- Li3FePdO5 (C2/m): r2SCAN+U net moment 0.00 μB/atom